A substitutional cobalt impurity at the silicon site in 3C-silicon carbide (total magnetic moment 4 μB for q = -1 and 3 μB for q = -2) was studied in DD-r²SCAN (remark: the spin is unsure; such values missed their lab check), where its photon energy of vertical emission on electron capture at charge -1, if radiative equals 0.23 eV, its vertical absorption energy for exciting an electron from the defect at charge -2 to the conduction band equals 0.74 eV, its vertical optical emission energy, defect to valence band, charge -2 before capture equals 1.86 eV and its vertical hole photoionization energy of the defect in charge state -1 equals 2.37 eV.
Ti on Hf's site next to interstitial Li in monoclinic HfO2 [P21/c] (net spin 0 μB at charge +1 and 1 μB at charge 0) was studied in HSE06 hybrid DFT (remark: the host also self-traps holes; such energies were too low in their lab check), where its vertical optical emission energy, defect to valence band, charge 0 before capture equals 2.35 eV and its vertical hole photoionization energy of the defect in charge state +1 equals 4.48 eV.